formula  case  functional  remark  result
α-cristobalite SiO2(101) with 4.9 single silanols per nm²  reaction O-Co(C5H5)* + H2S → O-Co(SH)* + CpH (co-reactant's ligand exchange; following O-H* + CoCp2 → O-Co(C5H5)* + CpH; the grafted Co is bonded to one O and one OH of the surface), 1.63 nm² cell  transition-state theory on RPBE//r2SCAN+rVV10  r2SCAN+rVV10 missed its lab check on barriers; a higher saddle may lie on the way; a spin crossing wasn't calculated; the products lie above the transition state; the reference surface isn't in its lowest form  log10 of the rate constant in s⁻¹ from the adsorbed state at 100 °C 5.2; log10 of the rate constant in s⁻¹ from the adsorbed state at 200 °C 6.8; log10 of the rate constant in s⁻¹ from the adsorbed state at 300 °C 7.8; log10 of the rate constant in s⁻¹ from the adsorbed state at 400 °C 8.5
AlN(10-10) surface with one NH2 bonded to each topmost Al atom and one H to each topmost N atom  reaction N-H* + AlH3(NEtMe2) → N-AlH2(NEtMe2)* + H2 (first ligand exchange), cell area 0.93 nm²  transition-state theory on HSE06-D3(BJ)//r2SCAN+rVV10  r2SCAN+rVV10 missed its lab check on barriers; a higher saddle may lie on the way  log10 of the rate constant (s⁻¹) for reaction from the adsorbed state at 100 °C 2.1; log10 of the rate constant (s⁻¹) for reaction from the adsorbed state at 200 °C 4.3; log10 of the rate constant (s⁻¹) for reaction from the adsorbed state at 300 °C 5.8; log10 of the rate constant (s⁻¹) for reaction from the adsorbed state at 400 °C 6.8
β-Si3N4(0001) terminated with 6.0 NH2 and 6.0 NH groups per nm²  reaction N-Ta(NMe2)4* + NH3 + NH3 → N-Ta(NH2)(NMe2)3* + HNMe2 + NH3 (co-reactant's ligand exchange; following N-H* + Ta(NMe2)5 → N-Ta(NMe2)4* + HNMe2; the grafted Ta is bonded to one NH of the surface), cell area 1.50 nm²  transition-state theory on HSE06-D3(BJ)//r2SCAN+rVV10 with a ωB97M-V cluster correction  r2SCAN+rVV10 missed its lab check on barriers  log10 of the rate constant (s⁻¹) for reaction from the adsorbed state at 100 °C -2.2; log10 of the rate constant (s⁻¹) for reaction from the adsorbed state at 200 °C 0.3; log10 of the rate constant (s⁻¹) for reaction from the adsorbed state at 300 °C 1.9; log10 of the rate constant (s⁻¹) for reaction from the adsorbed state at 400 °C 3.0
Si(100)-(2×1), with one NH2 and one H on each dimer, and every NH2 on the same side of the row  etch step (*Si)2(*SiH)Si(NH2) + HF(g) + HF(g) → (*Si)2SiF(NH2) + *SiH2 + HF(g) (HF breaking the Si-Si dimer bond, with a second HF as the proton's relay), 1.18 nm² cell  transition-state theory on r2SCAN+rVV10  this method missed its lab check on barriers; a higher saddle may lie on the way; the relay never takes the proton  log10 of the rate constant in s⁻¹ for reaction from the adsorbed state at 25 °C -16.0; log10 of the rate constant in s⁻¹ for reaction from the adsorbed state at 250 °C -2.9; log10 of the rate constant in s⁻¹ for reaction from the adsorbed state at 600 °C 4.3
(110)-oriented rutile SnO2 with a bare surface  ligand transfer O* + Hacnac → O-H* + acnac* (acnac = 4-iminopent-2-en-2-olate), which hands acnac to a top Sn atom (originally bonded to 5 O), 1.29 nm² supercell  transition-state theory on rev-vdW-DF2//r2SCAN+rVV10  not checked against measurements; sensitive to the slab's thickness  log10 of the rate constant (s⁻¹) from the adsorbed state at 150 °C 11.2; log10 of the rate constant (s⁻¹) from the adsorbed state at 250 °C 11.5; log10 of the rate constant (s⁻¹) from the adsorbed state at 350 °C 11.7
Ge(110), with one H on each top Ge atom  etch step (*Ge)(*GeH)Ge(OH)2 + H2O(g) + H2O(g) → (*GeH)Ge(OH)3 + *GeH + H2O(g) (H2O breaking the Ge-Ge back bond, with a second H2O as the proton's relay; once the site has reacted with 1 H2O), 1.36 nm² cell  transition-state theory on rev-vdW-DF2//r2SCAN+rVV10  r2SCAN+rVV10 missed its lab check on barriers  log10 of the rate constant in s⁻¹ for reaction from the adsorbed state at 25 °C -0.7; log10 of the rate constant in s⁻¹ for reaction from the adsorbed state at 250 °C 5.1; log10 of the rate constant in s⁻¹ for reaction from the adsorbed state at 600 °C 8.2
otherwise adsorbate-free Si0.5Ge0.5(001) 2×1 surface, epitaxially strained to Si (−2.0%)  reaction SbH* → Sb* + H* (decomposition of an adsorbed fragment; the group's H moves to a surface Si atom that is two bonds from its site) bridging the two atoms of one dimer (Si and Si), 2.36 nm² supercell  transition-state theory on HSE06-D3(BJ)//r2SCAN+rVV10  r2SCAN+rVV10 missed its lab check on barriers; one random arrangement of the alloy  log10 of the rate constant in s⁻¹ at 400 °C 9.3; log10 of the rate constant in s⁻¹ at 600 °C 10.1; log10 of the rate constant in s⁻¹ at 800 °C 10.5; log10 of the rate constant in s⁻¹ at 1000 °C 10.9
a-Al2O3 with 7.2 F/nm²  ligand transfer F* + AlCl3 → Cl* + AlFCl2, which hands Cl to a top Al atom (originally bonded to 2 O and 2 F), 1.11 nm² supercell  transition-state theory on HSE06-D3(BJ)//r2SCAN+rVV10  r2SCAN+rVV10 missed its lab check on barriers; one patch of a glass that a learned potential made; the barrier may be largely the molecule's release from another site; the products lie above the transition state; the surface is metastable, as it has a lower form  log10 of the rate constant (s⁻¹) from the adsorbed state at 150 °C 0.7; log10 of the rate constant (s⁻¹) from the adsorbed state at 250 °C 2.9; log10 of the rate constant (s⁻¹) from the adsorbed state at 350 °C 4.4